First-principles data

DFT (PBEsol) run on α-cristobalite SiO2(101) with 4.9 single silanols per nm², band of the antisymmetric In-C stretch of CH3 bonded to In (mixed with the bend of OH bonded to In and Si; one mode per cell) at the reacting site after the step O-SiMe3* + InMe3 → O-InMe2* + SiMe4 (earlier: SiMe3(NMe2) binds at O-H and loses NMe2 as HNMe2), 1.6 nm² cell (remark: another conformer than in r2SCAN+rVV10; the product may have lower forms) finished: average length of the stretching bonds = 2.129 Å
transition-state theory on r2SCAN+rVV10 with PBEsol's prefactor run on isolated Ta adatom on Hf(0001) (remark: this method missed its lab check on barriers; the slab's magnetism may be an artefact) finished: site-to-site jump frequency per path along the easiest direction at 25 °C = 6.4e+10 s⁻¹
HSE06 on r2SCAN geometries run on amorphous In-Ga oxide (In:Ga = 1:1), Ga atom (bonded to 4 O; 3.51 Å from the defect) at an O vacancy with one H 3.7 Å away (charge -1; as H on metal; the missing O was bonded to 1 In and 2 Ga; the metals nearest to the vacant site are In at 1.5 Å, In at 2.0 Å, In at 2.4 Å, In at 3.3 Å and Ga at 3.3 Å) (remark: such values missed their lab check; a learned potential made the glass; it may ionize in a larger cell; metals trap two of the electrons, and in HSE06 such forms are almost never as stable as charge +1) finished: nuclear quadrupole coupling constant C_Q of ⁷¹Ga = 16.5 MHz
PBEsol on HSE06 geometries run on GaN, Mg–Fe defect pair (Mg_Ga–Fe_Ga), charge 0, spin 2, about Cs symmetry, nucleus: Ga with 4 N at 1.93 to 1.96 Å, 3.2 Å from the atom with the most spin, mean of 2 alike (remark: the isotropic part lacks core polarization) finished: isotropic hyperfine parameter a(⁶⁹Ga) = 17.9 MHz, axial hyperfine coupling constant b of ⁶⁹Ga (with A∥ = a + 2b) = 2.76 MHz
HSE06 on r2SCAN geometries run on amorphous In-Ga-Zn-O (In:Ga:Zn = 10:1:1), O atom (bonded to 3 In; 3.04 Å from the defect) at an O vacancy (charge +2; the missing O was bonded to 4 In; nearest metals In at 2.3 Å, In at 2.5 Å, In at 2.5 Å, In at 3.1 Å and In at 3.6 Å) (remark: such values missed their lab check; a learned potential made the glass) finished: ¹⁷O quadrupole coupling constant (C_Q) = 4.90 MHz
hybrid DFT (HSE06) run on diamond (C), H–Mg defect pair (H_i–Mg_C), ground-state configuration in each charge state finished: formation energy relative to the unstrained crystal at -1.5% hydrostatic volume strain, charge -1, Fermi energy at the valence band edge = 570 meV, formation energy relative to the unstrained crystal at +1.5% hydrostatic volume strain, charge -1, Fermi energy at the valence band edge = -563 meV, E_f(ε) − E_f(0) for charge state q = -1 with EF at the VBM, biaxial strain ε = -2% in the (001) plane, most favorable orientation = 1108 meV, E_f(ε) − E_f(0) for charge state q = -1 with EF at the VBM, biaxial strain ε = +2% in the (001) plane, most favorable orientation = -1615 meV, formation energy at -1% strain under [110] uniaxial stress relative to the unstrained crystal, charge state -1, energetically most favourable orientation, Fermi level at the valence band maximum = 155 meV, formation energy at +1% strain under [110] uniaxial stress relative to the unstrained crystal, charge state -1, energetically most favourable orientation, Fermi level at the valence band maximum = -480 meV
rev-vdW-DF2 run on reaction Ir(hfac)(CO)2* → Ir(CO)2* + hfac* on Ir(111) precovered with 11.2 Al per nm², 1.61 nm² cell, hfac: hexafluoroacetylacetonate (remark: this method missed its lab check on clean surfaces' barriers; the surface itself rearranges; the search may have missed a lower arrangement of the layer; the saddle is mainly another motion than the bond's breaking; it binds differently on the clean surface; the clean surface's value is doubtful; further bonds break past the saddle) finished: ΔΔE_TS (covered − clean, each vs. gas phase) = -3.54 eV
DFT (r2SCAN) run on HfO2 in the antipolar Pbca structure, dual-substituted on the cation sublattice with 3.12% Ca and 6.25% Nb, fully relaxed Hf29Nb2CaO64 supercell, one special quasi-random structure (remark: not checked against measurements) finished: calculated band-gap energy (counting any defect levels) = 3.55 eV
LAK on r2SCAN geometries run on Ia-3 In2O3 with 4.8×10²⁰ Mo atoms/cm³ occupying 1.56% of the In positions, neutral impurity under periodic boundary conditions, site surrounded by 6 O, site-symmetry group -3, cell held at the undoped r2SCAN lattice, without spin-orbit coupling (remark: the same calculation in HSE06 missed its lab check; another form is close in energy, and other methods may prefer it; dopant states pin the Fermi level, so the carrier count is an estimate) finished: calculated energy gap change due to doping, between the band edges of host character = 0.041 eV
rev-vdW-DF2 on r2SCAN+rVV10 geometries run on amorphous Sc2O3 network, one Ar atom, in the limiting constriction of one cell, whose centre lies 1.19 Å from the nearest atom of the undistorted network, shortest contact 2.52 Å for Ar···Sc (remark: not checked against measurements; a learned potential made the glass; bonds of the glass change; what the saddle joins is unconfirmed; a lower path may be missing; the top is approximate, as no saddle converged) finished: bottleneck energy of the easiest permeation path through the glass, relative to the permeant in vacuum = 5.04 eV, activation energy for diffusion, from the most stable site to the top of the easiest path through the glass = 3.40 eV
PBEsol on HSE06 geometries run on AlN, H–Zr defect pair (H_i–Zr_Al), charge -1, spin 1/2, about Cs symmetry, nucleus: N with 3 Al at 1.84 to 1.85 Å and 1 Zr at 2.20 Å, 2.2 Å from the atom with the most spin finished: isotropic hyperfine parameter A_iso of ¹⁴N = -0.90 MHz, dipolar hyperfine coupling T of ¹⁴N (A∥ = A_iso + 2T) = 1.34 MHz, ¹⁴N quadrupole coupling constant e²qQ/h = -0.87 MHz, atomic spin population (Voronoi partitioning) = 0.042 electrons
HSE06-D3//r2SCAN+rVV10 run on CF2 on GaAs(110) with every top Ga capped by one OH and every top As capped by one H, adsorbed as the whole molecule, 0.74 per square nanometre (remark: not checked against measurements; the surface is metastable, as it has a lower form; at best metastable, as a reacted form is lower in r2SCAN+rVV10; a bond of the surface opens) finished: binding energy to the surface (negative if bound) = -1.03 eV
DD-PBE0 on HSE06 geometries run on alpha-Al2O3 [R-3c, #167], Y–Mg defect pair (Y_Al–Mg_Al), charge 0, spin 1/2, about C1 symmetry, nucleus: Y with 8 O at 2.07 to 3.05 Å, part of the defect, 4.12 Å from the atom with the most spin (remark: the isotropic part lacks core polarization) finished: ⁸⁹Y isotropic hyperfine coupling constant = -14.2 MHz, Y-89 axial HFCC b (A∥ = a_iso + 2b) = -4.07 MHz
harmonic transition-state theory on r2SCAN+rVV10//rev-vdW-DF2 run on surface reaction WCl5_ad → WCl4_ad + Cl_ad on Si-terminated WSi2(112) (tetragonal phase) in the presence of 5.6 coadsorbed I per nm², A = 1.24 nm² (remark: the same calculation in rev-vdW-DF2 missed its lab check on clean surfaces' barriers; the layer has a lower arrangement that the search missed; the surface itself rearranges; the layer rearranges into a higher form than its reference, and a lower one may exist; may include a further rebuilding of the surface; any barrier to entering the layer is left out; may be too fast, as any rise to the separated fragments isn't counted) finished: decadic logarithm of the reactive sticking coefficient at 300 °C in the absence of blocking by the layer = -1.9
ωB97M-V/SMD//B3LYP-D4 run on the first transition state in the aqueous cleavage of the Si-N bond of Si(NHSiH3)(OH)2-NHSiH3 (a cluster model of silicon nitride) by HF2⁻, 3 further explicit waters, etchant at 1 mol/L, associative path; at this point: Si-F forms finished: Wiberg bond order between the central Si and the leaving N = 0.71, net atomic charge of the leaving N from IAO population analysis = -1.18 e, Wiberg bond order of the Si–F bond being formed = 0.15
optB86b-vdW on r2SCAN geometries run on MoSi2 [I4/mmm, #139], Co-on-Mo substitution (remark: not checked against measurements; may not be converged with the cell's size) finished: Co impurity formation energy, referenced to bulk Co and bulk Mo = 1.81 eV
hybrid DFT (HSE06) run on B-Nb2O5 [C2/c], Rh on Nb's site (remark: a charge may not be stable) finished: zero-phonon energy for electron capture at a centre of charge -1 = 2.23 eV, relaxation energy for electron capture in charge state -1 = 0.95 eV, mean energy of the phonons coupled to electron capture by a center of charge -1 = 79 meV, HR factor S, lower limit (e⁻ capture, charge state -1) = 12.0, classical nonradiative multiphonon (NMP) barrier for electron capture in charge state -1 = 0.43 eV, photoluminescence peak energy for radiative recombination of a conduction-band electron with the defect in charge state -1 = 1.28 eV
LAK with a full core hole on r2SCAN geometries run on amorphous In-Zn oxide (In:Zn = 5:1), O atom (neighbours In at 2.17 Å (which has 5 O), In at 2.19 Å (6 O), In at 2.26 Å (5 O), In at 2.28 Å (5 O)), defect-free, quenched sample 1, 1 eV broadening, energy scale calibrated to ZnO's measured peak (remark: not checked against measurements; a learned potential made the glass) finished: oxygen K-edge photoabsorption cross section at peak 1 of 4 = 1.11 Mb, σ_peak (O K-edge, 2nd of 4 peaks) = 0.62 Mb, O K-edge XANES intensity at the top of peak 3 of 4 (as a cross section) = 0.72 Mb, O K-edge XAS peak cross-section (peak 4 of 4) = 0.35 Mb
r2SCAN on HSE06 geometries run on 4H-SiC, Ru-on-Si substitution, 4H polytype, charge -1, spin 1/2, on the hexagonal site of Si, about Cs symmetry, nucleus: C with 3 Si at 1.85 to 1.87 Å and 1 Ru at 2.00 Å, 2.0 Å from the atom with the most spin, mean of 2 alike (remark: in a test radical the isotropic part was over 25% off the all-electron value) finished: ¹³C Fermi contact term a = -6.16 MHz, axial component b of the carbon-13 hyperfine tensor (A∥ = a + 2b) = 3.30 MHz
r2SCAN+rVV10 run on cluster of 4 rhenium atoms on the bare (001) face of C54 TiSi2, most stable cluster geometry obtained, surface reaction not included (remark: this method missed its lab check; rests on an intact structure that is metastable against reacting with the surface; the thin slab distorts; the surface is metastable, as it has a lower form) finished: average adatom–adatom binding energy per atom of the cluster, isolated-adatom reference (positive = attractive) = 0.93 eV, single-atom removal energy, referenced to an isolated adatom on the surface = 2.27 eV, per-atom energy with the bulk metal as zero = 1.42 eV, per-atom atomisation energy of the adsorbed cluster into gas-phase atoms, leaving the clean slab = 6.54 eV, fragmentation energy into adsorbed clusters of 2 and 2 atoms = 2.28 eV
HSE06 ΔSCF on r2SCAN geometries run on amorphous Ga-Zn mixed oxide with a molar Ga-to-Zn ratio of 5:1, Zn atom (neighbours O at 1.88, 1.91, 2.01 and 2.31 Å; nearest metal Ga at 2.89 Å; 2.7 Å from the defect) at interstitial H (charge +1; as a hydroxyl; nearest metals Ga at 2.4 Å, Ga at 2.4 Å, Ga at 2.6 Å, Zn at 2.7 Å and Zn at 3.1 Å) (remark: not checked against measurements; a learned potential made the glass; without the cell's charged background, about 0.2 eV higher per unit of positive charge) finished: Zn 2p binding energy relative to the average for zinc in the defect-free film = 0.68 eV
DFT (r2SCAN) run on amorphous In-Ga-Zn-O (In:Ga:Zn = 2:1:3), In atom (neighbours O at 2.07, 2.07, 2.12, 2.13 and 2.19 Å; nearest metal Zn at 2.92 Å; 2.51 Å from the defect) at interstitial H (charge +1; as a hydroxyl; nearest metals Ga at 2.5 Å, In at 2.5 Å, Ga at 2.8 Å, Zn at 2.9 Å and In at 2.9 Å) (remark: such values missed their lab check, which had only other elements; a learned potential made the glass) finished: indium-115 quadrupolar coupling C_Q = 269 MHz, quadrupolar asymmetry = 0.19
PBE0-D3(BJ)//ωB97X-D3(BJ) run on In(CH3)2F···SiF3CH3 product complex formed by gas-phase ligand exchange between In(CH3)3 and SiF4, singlet spin state (remark: not checked against measurements) finished: relative enthalpy at 298 K (vs. separated reactants) = -39.5 kJ/mol
G0W0@ωB97X-D3(BJ)//ωB97X-D3(BJ) run on gaseous AlCl(SMe), name: chloro(methanethiolato)aluminium (remark: not checked against measurements) finished: binding energy of occupied level 1 counted down from the HOMO, degenerate levels counted once = 8.5 eV, binding energy of occupied level 2 counted down from the HOMO, degenerate levels counted once = 9.7 eV, binding energy of occupied level 3 counted down from the HOMO, degenerate levels counted once = 10.8 eV, binding energy of occupied level 4 counted down from the HOMO, degenerate levels counted once = 11.1 eV, binding energy of occupied level 5 counted down from the HOMO, degenerate levels counted once = 12.1 eV, binding energy of occupied level 6 counted down from the HOMO, degenerate levels counted once = 13.2 eV